Computed values

At the ωB97X-D3(BJ) level, an intermediate in the gas-phase ligand metathesis IrF<sub>6</sub> + In(CH<sub>3</sub>)<sub>3</sub> → Ir(CH<sub>3</sub>)F<sub>5</sub> + In(CH<sub>3</sub>)<sub>2</sub>F (quartet state, no reacting bonds besides the old Ir-F and the new In-F) shows a In-F distance (bond that the reaction forms) of 2.26 Å and a In-F Mayer bond order (bond that the reaction forms) of 0.26.